Calculated properties

Cl transfer to the surface (SiHCl3* → SiHCl2* + Cl*) on the Si-terminated (112) slab of tetragonal MoSi2 with a preadsorbed O layer of 12.1 atoms nm⁻², slab cell with a surface area of 1.24 nm² by rev-vdW-DF2 (remark: this method missed its lab check on clean surfaces' barriers; the layer has a lower arrangement that the search missed; the surface itself rearranges; may include a further rebuilding of the surface; the barrier may be too low, as DFT didn't follow the whole path; it binds differently on the clean surface) → difference in gas-referenced transition-state energy between the covered and clean surfaces (covered − clean) 0.60 eV
reaction Ir(C2H4)2(acac)* → Ir(C2H4)2* + acac* on Ir(111) precovered with 6.2 CH3 per nm², 1.61 nm² cell, acac: acetylacetonate by rev-vdW-DF2 (remark: this method missed its lab check on clean surfaces' barriers; it binds differently on the clean surface) → difference in gas-referenced transition-state energy between the covered and clean surfaces (covered − clean) 2.73 eV
surface reaction SiH4* → SiH3* + H* over NiSi(111) (Ni/Si termination) at a Me-amd coverage of 1.9 per nm², 1.54 nm² cell, Me-amd: N,N'-dimethylacetamidinate by RPBE//rev-vdW-DF2 (remark: the search may have missed a lower arrangement of the layer; the clean surface's cell may differ in width; the clean surface's value is doubtful; it binds differently on the clean surface) → difference in gas-referenced transition-state energy between the covered and clean surfaces (covered − clean) 0.19 eV
reaction Rh(C2H4)2(acac)* → Rh(C2H4)(acac)* + C2H4* on Rh(211) precovered with 7.9 NH per nm², 1.78 nm² cell, acac: acetylacetonate by r2SCAN+rVV10//rev-vdW-DF2 (remark: the same calculation in rev-vdW-DF2 missed its lab check on clean surfaces' barriers; a lower path, on which other bonds change too, may exist; the slab's lower magnetic state isn't used; it binds differently on the clean surface) → difference in gas-referenced transition-state energy between the covered and clean surfaces (covered − clean) 3.34 eV
reaction Ru(CH2CHCH2)2(cod)* → Ru(CH2CHCH2)(CH2CCH2)(cod)* + H* on Ru(0001) precovered with 7.5 O per nm², 1.59 nm² cell, cod: 1,5-cyclooctadiene by optB88-vdW//rev-vdW-DF2 (remark: the same calculation in rev-vdW-DF2 missed its lab check on clean surfaces' barriers; it binds differently on the clean surface) → difference in gas-referenced transition-state energy between the covered and clean surfaces (covered − clean) 0.40 eV
the reaction N2H4* → 2 NH2* on Mo(321) precovered with 2.4 (Cp) per nm², 1.67 nm² cell by r2SCAN+rVV10//rev-vdW-DF2 (remark: the same calculation in rev-vdW-DF2 missed its lab check on clean surfaces' barriers; the layer has a lower arrangement that the search missed; the clean surface's cell may differ in width) → difference in gas-referenced transition-state energy between the covered and clean surfaces (covered − clean) 0.66 eV
reaction AlI3* → AlI2* + I* on Al-terminated θ-CuAl2(001) precovered with 2.2 Me-amd per nm², 1.83 nm² cell, Me-amd: N,N'-dimethylacetamidinate by optB88-vdW//rev-vdW-DF2 (remark: the same calculation in rev-vdW-DF2 missed its lab check on clean surfaces' barriers; the layer has a lower arrangement that the search missed; the layer rearranges into a higher form than its reference, and a lower one may exist; the clean surface's value is doubtful; the clean surface's cell may differ in width) → difference in gas-referenced transition-state energy between the covered and clean surfaces (covered − clean) -0.19 eV
reaction Al(CH3CH(CH2)CH3)3* → Al(CH3CH(CH2)CH3)2* + CH3CH(CH2)CH3* on Al-terminated RuAl(100) precovered with 13.6 O per nm², slab cell with a surface area of 1.61 nm² by RPBE//rev-vdW-DF2 (remark: the layer has a lower arrangement that the search missed; the saddle has no imaginary mode on a rigid slab; the surface itself rearranges; the layer rearranges into a lower form than its reference; the search may have missed a lower arrangement of the layer; may include a further rebuilding of the surface; the clean surface was searched harder than the layer; it binds differently on the clean surface) → difference in gas-referenced transition-state energy between the covered and clean surfaces (covered − clean) -0.71 eV
dissociation of adsorbed SiH3Cl into adsorbed SiH2Cl and H on Co/Si-terminated CoSi(100) at a preadsorbed Si coverage of 13.7 nm⁻², slab cell with a surface area of 1.17 nm² by RPBE//rev-vdW-DF2 (remark: it binds differently on the clean surface) → difference in gas-referenced transition-state energy between the covered and clean surfaces (covered − clean) 1.34 eV
reaction Ni(Me-amd)* → Ni* + Me-amd* on Si-terminated NiSi2(111) precovered with 15.6 Ni per nm², 1.15 nm² cell, Me-amd: N,N'-dimethylacetamidinate by rev-vdW-DF2 (remark: this method missed its lab check on clean surfaces' barriers; the saddle has no imaginary mode on a rigid slab; the clean surface was searched harder than the layer) → difference in gas-referenced transition-state energy between the covered and clean surfaces (covered − clean) 0.30 eV
reaction AlI* → Al* + I* on Al-terminated Al3Ta(110) precovered with 17.2 Al per nm², slab cell with a surface area of 1.4 nm² by RPBE//rev-vdW-DF2 (remark: the surface itself rearranges; the clean surface's value is doubtful) → difference in gas-referenced transition-state energy between the covered and clean surfaces (covered − clean) 0.29 eV
SiH3CH3(ads) → CH3(ads) + SiH3(ads) on Si-terminated TiSi2(111) (C54 phase) precovered with 8.8×10¹⁴ Br atoms/cm², slab cell with a surface area of 1.36 nm² by r2SCAN+rVV10//rev-vdW-DF2 (remark: the same calculation in rev-vdW-DF2 missed its lab check on clean surfaces' barriers; the layer has a lower arrangement that the search missed; the surface itself rearranges; the search may have missed a lower arrangement of the layer; may include a further rebuilding of the surface; the layer is metastable; only an estimate, as no saddle converged; it binds differently on the clean surface) → difference in gas-referenced transition-state energy between the covered and clean surfaces (covered − clean) 1.75 eV
the reaction SiHCl3* → SiHCl2* + Cl* on Si-terminated NbSi2(10-12) precovered with 6.5 Br per nm², 1.53 nm² cell by rev-vdW-DF2 (remark: this method missed its lab check on clean surfaces' barriers; the surface itself rearranges; the layer rearranges into a higher form than its reference, and a lower one may exist; the clean surface's value is doubtful; it binds differently on the clean surface) → difference in gas-referenced transition-state energy between the covered and clean surfaces (covered − clean) 2.80 eV
RhCl3* + H* → RhCl2* + HCl* on Al/Rh-terminated RhAl(110) with 11.9 H·nm⁻² preadsorbed, slab cell with a surface area of 1.01 nm² by rev-vdW-DF2 (remark: this method missed its lab check on clean surfaces' barriers; the layer rearranges into a higher form than its reference, and a lower one may exist; the clean surface's value is doubtful) → difference in gas-referenced transition-state energy between the covered and clean surfaces (covered − clean) 1.45 eV
ScCl3(ad) → ScCl2(ad) + Cl(ad) on Al/Sc-terminated Al3Sc(111) precovered with CH3 at 8.6 × 10¹⁴ cm⁻², slab cell with a surface area of 1.16 nm² by optB88-vdW//rev-vdW-DF2 (remark: the same calculation in rev-vdW-DF2 missed its lab check on clean surfaces' barriers; only an estimate, as no saddle converged; it binds differently on the clean surface) → difference in gas-referenced transition-state energy between the covered and clean surfaces (covered − clean) 2.42 eV
the reaction SiH3Cl* → SiH2Cl* + H* on Si-terminated MnP-type RhSi(011) (axes b < a < c) precovered with 15.2 F per nm², 1.58 nm² cell by optB88-vdW//rev-vdW-DF2 (remark: the same calculation in rev-vdW-DF2 missed its lab check on clean surfaces' barriers; the layer has a lower arrangement that the search missed; the surface itself rearranges; counts from the reactant's rearranged layer; the top may be too high, as its layer is in a higher form than the reactant's; may include a further rebuilding of the surface; the layer is metastable; a lower path, on which other bonds change too, may exist; only an estimate, as no saddle converged; a reactant or product has no intact minimum; it binds differently on the clean surface) → difference in gas-referenced transition-state energy between the covered and clean surfaces (covered − clean) 2.16 eV
decomposition of SiHCl3* to SiHCl2* + Cl* on Ru/Si-terminated RuSi(110) in the CsCl structure type, preloaded with 14.4 Si/nm², slab cell with a surface area of 0.97 nm² by RPBE//rev-vdW-DF2 (remark: the surface itself rearranges; it binds differently on the clean surface; the clean surface's value is doubtful) → difference in gas-referenced transition-state energy between the covered and clean surfaces (covered − clean) -0.29 eV
SiH2Cl2* dissociation to SiHCl2* + H* over Si-precovered, Si-terminated TaSi2(10-12) (11.8 adatoms/nm²), slab cell with a surface area of 1.53 nm² by optB88-vdW//rev-vdW-DF2 (remark: the same calculation in rev-vdW-DF2 missed its lab check on clean surfaces' barriers; it binds differently on the clean surface) → difference in gas-referenced transition-state energy between the covered and clean surfaces (covered − clean) 0.91 eV
the reaction SiH3N(CH3)2* → SiH2N(CH3)2* + H* on Si-terminated tetragonal WSi2(112) precovered with 14.5 Si per nm², 1.24 nm² cell by RPBE//rev-vdW-DF2 (remark: the search may have missed a lower arrangement of the layer; it binds differently on the clean surface) → difference in gas-referenced transition-state energy between the covered and clean surfaces (covered − clean) 0.53 eV
SiHCl3(ads) → SiCl3(ads) + H(ads) on Mo3Si(110) (Si termination, O precoverage 16.3 nm⁻²), slab cell with a surface area of 1.35 nm² by RPBE//rev-vdW-DF2 (remark: the surface itself rearranges; counts from the reactant's rearranged layer; the top may be too high, as its layer is in a higher form than the reactant's; the search may have missed a lower arrangement of the layer; may include a further rebuilding of the surface; only an estimate, as no saddle converged; it binds differently on the clean surface; the clean surface's value is doubtful) → difference in gas-referenced transition-state energy between the covered and clean surfaces (covered − clean) 1.39 eV